- amorphous 4:2:3 indium-gallium-zinc oxide, O atom (bonded to 3 In at 2.09 to 2.15 Å) (the lower in coupling of 2 such), no defects, quench #3: HSE06 on r2SCAN geometries (remark: such values missed their lab check; a learned potential made the glass) ¹⁷O quadrupole coupling C_Q (eQV_zz/h) 5.69 MHz
- Mo(110), with half a layer of O in threefold hollows (2×1), C atom (in C8H8O2Ru; bonded to H, 2 C and Ru; one of 2 alike) of reacted tricarbonyl(1,3-cyclohexadiene)ruthenium (split into C8H8O2Ru (on Mo and O) and CO (on Mo)), coverage 0.89 per nm²: RPBE ΔSCF on r2SCAN+rVV10 geometries (remark: its lab check passed, but had no case like this; other products may be lower) C 1s core-level binding energy (CLBE, Fermi-level reference, aligned to one measured peak) 283.72 eV
- Ru(0001)-(2×2) with 0.25 ML of O in hcp sites, surface O atom (bonded to 3 Ru, and to Hf of the adsorbate; 0.5 Å above the adsorbate-free surface's top heavy atom) beside the adsorbed product of the step HfCl4 → HfCl3* + Cl*, surface coverage 0.99 nm⁻²: RPBE ΔSCF on r2SCAN+rVV10 geometries (remark: its lab check passed, but had no case like this; the product may have lower forms) O 1s core-level binding energy (CLBE, Fermi-level reference, aligned to one measured peak) 530.22 eV
- aqueous-phase oxidation by peroxyacetic acid of the Si-Si bond in silicon modeled as a Si(SiH3)2(OH)-SiH3 cluster, 1 M etchant, +3 explicit H2O, multi-step oxidation: ωB97M-V/C-PCM//B3LYP-D4 (remark: this method missed its lab check) Δ‡G at 25 °C (greatest increase from the reactants or any preceding local minimum) 94.8 kJ/mol, per-bond log10 TST rate (rate in s⁻¹) for 1 M etchant at T = 25 °C -3.8
- gaseous IrF⁻, quartet, anion of: iridium monofluoride: r2SCAN-D4//ωB97X-D3(BJ) electronic energy of the doublet relative to the quartet 0.37 eV
- α-alumina in R-3c, antimony on the aluminum site (Sb_Al), spin magnetic moments of 1 and 0 μB in charge states -3 and -4, respectively, metastable in charge state -4: HISS (remark: one charge is never the lowest (negative U); an unsure charge correction; such values missed their lab check) 0 K emission peak width (FWHM) for capture of a VBM hole by the -4 charge state 0.69 eV
- F_O in amorphous In-Ga-Zn-O (In:Ga:Zn = 3:1:1), at an O site with original bond lengths of 1.85 and 1.95 Å (Ga–O) and 2.16 Å (In–O): HSE06 hybrid DFT (remark: a learned potential made the glass; not checked against measurements; one site in one model) transition level (-1/+1) below E_c -1.55 eV
- pristine m-HfO2(-111), ordered monolayer of the sulfonic acid C4H10O3S (R-SO3H → RSO3* + H*, R = butyl, H* on a surface anion), grafting density 4.58 molecules/nm², 2 per simulation cell: rev-vdW-DF2 (remark: this kind of calculation missed its lab check) adlayer thickness from the outermost atom of the uncoated surface to that of the adsorbates, disregarding hydrogen 7.1 Å
- amorphous In-Ga oxide (In:Ga = 3:1), O atom (bonded to 3 In and 1 Ga; 3.75 Å from the defect) at interstitial H (charge -1; as H on metal; nearest metals In at 1.8 Å, In at 2.1 Å, In at 3.1 Å, In at 3.5 Å and In at 3.7 Å): r2SCAN meta-GGA (remark: not checked against measurements; a learned potential made the glass; usually not the lowest form at this charge; without the cell's charged background, about 0.2 eV higher per unit of positive charge; with the core hole its sign may differ) O 1s binding energy shift in the initial-state approximation, relative to the O mean in the pristine film 0.62 eV, initial-state ΔBE(O 1s) vs. the same atom without the defect -0.10 eV
- Ca2In in Pnma, r²SCAN geometry, b < a < c setting: r2SCAN + SOC ρ₀λ product along a (constant mean free path approximation) 39.6 ×10⁻¹⁶ Ω m², product of bulk resistivity and electron mean free path for current along b, with constant mean free path 38.4 ×10⁻¹⁶ Ω m², ρ₀λ product along c (constant mean free path approximation) 69.8 ×10⁻¹⁶ Ω m², resistivity-mean free path product ρλ in the constant-λ approximation (from the orientationally averaged conductivity) 45.7 ×10⁻¹⁶ Ω m²
- amorphous 2:1:3 indium-gallium-zinc oxide, O atom (neighbours Zn at 1.87 Å (which has 3 O), In at 2.17 Å (6 O), In at 2.20 Å (5 O), In at 2.25 Å (5 O); 2.56 Å from the defect) at an O vacancy (charge +2; the missing O was bonded to 2 In, 1 Ga and 1 Zn; nearest metals In at 2.4 Å, In at 2.5 Å, Zn at 2.6 Å, Ga at 2.8 Å and Zn at 2.9 Å): r2SCAN ΔSCF (remark: not checked against measurements; a learned potential made the glass; without the cell's charged background, about 0.2 eV higher per unit of positive charge) O 1s chemical shift in binding energy, referenced to the average of all O sites in the defect-free film 0.81 eV
- Hf-substituted wurtzite GaN (cation-site fraction 18.8%) with compensating cation vacancies (cation-site fraction 6.25%), fully relaxed, single Ga36Hf9N48 SQS, single domain: HSE06 hybrid DFT (remark: not checked against measurements; functionals disagree widely) e33 1.01 C/m²
- HF2⁻-mediated Si–Sn bond scission in the SiGeSn model cluster Si(OH)3-SnH3 in water, with 3 extra explicit water molecules and 1 M etchant, via an associative route: PBE0-D3(BJ)/SMD//B3LYP-D4 (remark: this method missed its lab check; the change with temperature is unreliable) per-bond log10 TST rate (rate in s⁻¹) for 1 M etchant at T = 80 °C 4.4
- Na in place of Ba at the 180° domain wall on (100) in tetragonal BaTiO3, with a and b clamped to SrTiO3, charge -1, defect at (0, 0, 0) of the non-polar parent's cell, one defect per 65 Å² of wall, wall moving held flat: LDA on r2SCAN+rVV10 geometries (remark: not checked against measurements; may not be converged with the cell's length) domain-wall propagation barrier in the absence of the defect, at equal wall area 0.350 eV
- surface-bound Al(N(CH3)2)2F on RuAl(100) with aluminum termination: rev-vdW-DF2 (remark: this method missed its lab check on binding energies) adsorption Gibbs free energy ΔG_ads(T, p) at T = 200 °C and p = 10 Pa, harmonic approximation -1.80 eV, adsorption Gibbs free energy ΔG_ads(T, p) at T = 300 °C and p = 10 Pa, harmonic approximation -1.47 eV, adsorption Gibbs free energy ΔG_ads(T, p) at T = 400 °C and p = 10 Pa, harmonic approximation -1.15 eV
- gaseous TeCl(OEt), name: chloro(ethoxo)tellurium: ωB97M-V//ωB97X-D3(BJ) contribution of tellurium 5p atomic orbitals to the molecular orbital that loses an electron on vertical ionization 82 %, contribution of chlorine 3p atomic orbitals to the molecular orbital that loses an electron on vertical ionization 11 %, contribution of oxygen 2p atomic orbitals to the molecular orbital that loses an electron on vertical ionization 4 %, rms radius of the orbital vacated by ionization without geometry relaxation 1.7 Å